{"formula": "Bi3SbS4Br4", "sg": "P1", "case": "+2.4% biaxial strain parallel to (100), zero out-of-plane strain", "xc": "LDA", "strain energy Es [meV per atom]": 7.448, "avg. in-plane stress (+ = tension) [GPa]": 1.767}
{"formula": "Ga4NP2As", "sg": "Cm", "case": "-1.2% biaxial strain in the (001) plane", "xc": "SevenNet-0 (machine-learned potential)", "strain energy Es [meV per atom]": 1.846, "avg. in-plane stress (+ = tension) [GPa]": -1.298}
{"formula": "Hf6CNO", "sg": "P312", "case": "-1.5% uniaxial strain along [1-100]", "xc": "PET-OMAD-S (machine-learned potential)", "strain energy Es [meV per atom]": 2.770, "uniaxial stress σ (positive in tension) [GPa]": -3.885}
{"formula": "BiCaKI6", "sg": "P312", "case": "+1.6% biaxial strain parallel to (0001), zero out-of-plane strain", "xc": "MACE-MPA-0 (machine-learned potential)", "strain energy Es [meV per atom]": 1.970, "avg. in-plane stress (+ = tension) [GPa]": 0.387}
{"formula": "Ni2Ge", "sg": "P63/mmc", "case": "+1% biaxial strain in the (0001) plane", "xc": "PET-OMat-S (machine-learned potential)", "strain energy Es [meV per atom]": 2.776, "avg. in-plane stress (+ = tension) [GPa]": 3.697}
{"formula": "Sc5LaO9", "sg": "Cm", "case": "uniaxial strain ∥ [010]: -0.8%", "xc": "SevenNet-l3i5 (machine-learned potential)", "strain energy Es [meV per atom]": 0.465, "uniaxial stress σ (positive in tension) [GPa]": -1.532}
{"formula": "Hf2PbCaO6", "sg": "Imm2", "case": "(100) plane strained biaxially by +3%", "xc": "r2SCAN", "remark": "doubtful: two programs disagree under PBEsol", "strain energy Es [meV per atom]": 23.83}
{"formula": "In2RuFeSc2", "sg": "Amm2", "case": "uniaxial strain ∥ [100]: +3.6%", "xc": "MACE-MPA-0 (machine-learned potential)", "strain energy Es [meV per atom]": 9.895, "uniaxial stress σ (positive in tension) [GPa]": 4.828}
{"formula": "Al2In2SbAs3", "sg": "P-4m2", "case": "uniaxial strain ∥ [001]: -0.75%", "xc": "MACE-MPA-0 (machine-learned potential)", "strain energy Es [meV per atom]": 0.199, "uniaxial stress σ (positive in tension) [GPa]": -0.303}
{"formula": "MnFeB2", "sg": "Amm2", "case": "+4.5% biaxial strain in the (001) plane", "xc": "HISS", "remark": "doubtful", "strain energy Es [meV per atom]": 32.13, "avg. in-plane stress (+ = tension) [GPa]": 11.92}
{"formula": "Tl2Au2Se3S", "sg": "Amm2", "case": "+2.4% uniaxial strain along [010]", "xc": "HSE06", "strain energy Es [meV per atom]": 1.215, "uniaxial stress σ (positive in tension) [GPa]": 0.582}
{"formula": "AlInSTe", "sg": "Pm", "case": "+1% biaxial strain parallel to (001), zero out-of-plane strain", "xc": "PET-OMAD-S+D3(BJ) (machine-learned potential)", "strain energy Es [meV per atom]": 1.214, "avg. in-plane stress (+ = tension) [GPa]": 0.794}
{"formula": "SnAuAg4", "sg": "C2", "case": "uniaxial strain ∥ [001]: -3.6%", "xc": "r2SCAN+SOC", "remark": "doubtful", "strain energy Es [meV per atom]": 5.187}
{"formula": "Ga2AlP2As", "sg": "P3m1", "case": "+3.6% biaxial strain in the (0001) plane", "xc": "MS0", "strain energy Es [meV per atom]": 26.02, "avg. in-plane stress (+ = tension) [GPa]": 5.829}
{"formula": "Al2In2P3As", "sg": "R3m", "case": "+3% biaxial strain parallel to (0001), zero out-of-plane strain", "xc": "PET-OMAD-S (machine-learned potential)", "strain energy Es [meV per atom]": 20.51, "avg. in-plane stress (+ = tension) [GPa]": 4.389}
{"formula": "Zn2CdMgO4", "sg": "Cmmm", "case": "+2.25% [010]/[001] shear strain", "xc": "r2SCAN", "strain energy Es [meV per atom]": 0.301, "tangential stress [GPa]": 0.670}
{"formula": "PtNiF6", "sg": "R-3", "case": "(10-10) plane strained biaxially by -0.75%", "xc": "SevenNet-0 (machine-learned potential)", "strain energy Es [meV per atom]": 0.331, "avg. in-plane stress (+ = tension) [GPa]": -0.544}
{"formula": "wurtzite ZnS", "sg": "P63mc", "case": "-4.5% uniaxial strain along [1-100], other dimensions held", "xc": "PBEsol", "strain energy Es [meV per atom]": 17.82, "uniaxial stress σ (positive in tension) [GPa]": -6.050}
{"formula": "AlIn3P3As", "sg": "Amm2", "case": "(010) plane strained biaxially by +2.4%", "xc": "SCAN+rVV10", "strain energy Es [meV per atom]": 11.59, "avg. in-plane stress (+ = tension) [GPa]": 3.419}
{"formula": "Sn2AsS", "sg": "R-3m", "case": "uniaxial strain ∥ [11-20]: -1.2%", "xc": "PET-OMat-S (machine-learned potential)", "strain energy Es [meV per atom]": 0.716, "uniaxial stress σ (positive in tension) [GPa]": -0.760}
{"formula": "Sc2Sr3O6", "sg": "I4/mmm", "case": "(001) plane strained biaxially by -1.2%", "xc": "r2SCAN+rVV10", "strain energy Es [meV per atom]": 3.397, "avg. in-plane stress (+ = tension) [GPa]": -3.097}
{"formula": "Sn2ZrS2Se4", "sg": "P3m1", "case": "uniaxial strain ∥ [0001]: +2.4%", "xc": "LDA", "strain energy Es [meV per atom]": 0.941, "uniaxial stress σ (positive in tension) [GPa]": 0.692}
{"formula": "Ge5C", "sg": "P21", "case": "uniaxial strain ∥ [010]: +3%", "xc": "HISS", "remark": "doubtful: it relaxed to a cell whose proportions differ from the given one's by over 8%", "strain energy Es [meV per atom]": 4.594, "uniaxial stress σ (positive in tension) [GPa]": 3.025}
{"formula": "Cu2SrSiS3Se", "sg": "P1", "case": "(001) plane strained biaxially by -0.8%", "xc": "r2SCAN", "strain energy Es [meV per atom]": 1.129, "avg. in-plane stress (+ = tension) [GPa]": -1.052}
{"formula": "ZnCdMg2Se4", "sg": "Cm", "case": "(001) plane strained biaxially by +1.6%", "xc": "MACE-MPA-0 (machine-learned potential)", "strain energy Es [meV per atom]": 2.795, "avg. in-plane stress (+ = tension) [GPa]": 1.020}
{"formula": "wolframite TaInO4", "case": "+1% strain along [010], no Poisson relaxation", "xc": "PBEsol", "strain energy Es [meV per atom]": 0.934, "uniaxial stress σ (positive in tension) [GPa]": 2.461}
{"formula": "SO3", "sg": "P21/c", "case": "(010) plane strained biaxially by +3%", "xc": "PET-OMAD-S+D3(BJ) (machine-learned potential)", "strain energy Es [meV per atom]": 1.323, "avg. in-plane stress (+ = tension) [GPa]": 0.445}
{"formula": "Sn3SeS5", "sg": "R3", "case": "uniaxial strain ∥ [11-20]: -2.25%", "xc": "rVV10", "strain energy Es [meV per atom]": 3.831, "uniaxial stress σ (positive in tension) [GPa]": -2.268}
{"formula": "LiSO3F", "sg": "C2/m", "case": "(001) plane strained biaxially by +0.75%", "xc": "r2SCAN+D3(BJ)", "strain energy Es [meV per atom]": 0.239, "avg. in-plane stress (+ = tension) [GPa]": 0.421}
{"formula": "Al5P3As2", "sg": "R3m", "case": "(0001) plane strained biaxially by -2.4%", "xc": "r2SCAN-L", "strain energy Es [meV per atom]": 15.46, "avg. in-plane stress (+ = tension) [GPa]": -4.850}
{"formula": "NbAs2", "sg": "C2/m", "case": "(001) plane strained biaxially by +1%", "xc": "PBEsol", "strain energy Es [meV per atom]": 3.281, "avg. in-plane stress (+ = tension) [GPa]": 2.921}
{"formula": "rock salt SnSe", "sg": "Fm-3m", "case": "uniaxial strain ∥ [111]: -1.5%", "xc": "PBEsol", "strain energy Es [meV per atom]": 0.987, "uniaxial stress σ (positive in tension) [GPa]": -0.732}